Calculated properties

DFT-PBE run on NaNbS₂ [P6₃/mmc, #194], (101̄0) in-plane biaxial strain of -3% (remark: without LO-TO splitting) finished: highest zone-center phonon = 420 cm⁻¹